DFT (LDA) run on ordered InP0.5As0.5 [P-4m2, #115], under biaxial strain of +2% in the (001) plane, other dimensions fixed finished: ΔE vs. the undeformed cell = 8.378 meV/atom, mean in-plane normal stress in the tension-positive convention = 2.518 GPa
MACE-MPA-0 (machine-learned potential) run on Ta5Nb2Ru7 [P4/mmm], +3% biaxial strain in the (001) plane finished: ΔE vs. the undeformed cell = 20.22 meV/atom, mean in-plane normal stress in the tension-positive convention = 4.815 GPa
DFT-PBEsol run on Sn3SeTe2 [P-3m1, #164], under biaxial strain of +2.4% in the (0001) plane, other dimensions fixed finished: ΔE vs. the undeformed cell = 11.12 meV/atom, mean in-plane normal stress in the tension-positive convention = 2.401 GPa
CHGNet 0.3.0 (machine-learned potential) run on MgZnAl4O8 [F-43m], +0.75% biaxial strain in the (111) plane finished: ΔE vs. the undeformed cell = 1.147 meV/atom, mean in-plane normal stress in the tension-positive convention = 2.403 GPa
rSCAN run on Si2GeSn [R3m], +2.4% uniaxial strain along [1-100] finished: ΔE vs. the undeformed cell = 5.132 meV/atom, σ (uniaxial, tension positive) = 2.795 GPa
DFT-PBE run on SnPtSe4, sheet, +3% biaxial strain in its plane finished: ΔE vs. the undeformed cell = 18.07 meV/atom, average in-plane stress (tensile positive) = 2.192 N/m
DFT (LDA) run on ordered Sc0.75Al0.25N [R-3m, #166], -1% uniaxial deformation along [11-20] finished: ΔE vs. the undeformed cell = 1.291 meV/atom, σ (uniaxial, tension positive) = -4.107 GPa
PET-OMat-S (machine-learned potential) run on cubic strontium titanate [Pm-3m, #221], under biaxial strain of +4.5% in the (001) plane, other dimensions fixed finished: ΔE vs. the undeformed cell = 54.54 meV/atom, mean in-plane normal stress in the tension-positive convention = 14.02 GPa
SevenNet-0 (machine-learned potential) run on TiTa [Cmmm], +3% biaxial strain in the (001) plane, other dimensions held finished: ΔE vs. the undeformed cell = 28.20 meV/atom, mean in-plane normal stress in the tension-positive convention = 8.039 GPa
DFT-PBE run on rhombohedral barium titanate [R3m, #160], (0001) in-plane biaxial strain of +2% finished: ΔE vs. the undeformed cell = 8.188 meV/atom, mean in-plane normal stress in the tension-positive convention = 4.876 GPa
MACE-MPA-0 (machine-learned potential) run on AlB2-type holmium diboride, (0001) in-plane biaxial strain of -1% finished: ΔE vs. the undeformed cell = 3.069 meV/atom, mean in-plane normal stress in the tension-positive convention = -4.264 GPa
DFT (LDA) run on nevskite (bismuth monoselenide), under biaxial strain of +1.5% in the (0001) plane, other dimensions fixed finished: ΔE vs. the undeformed cell = 4.553 meV/atom, mean in-plane normal stress in the tension-positive convention = 1.729 GPa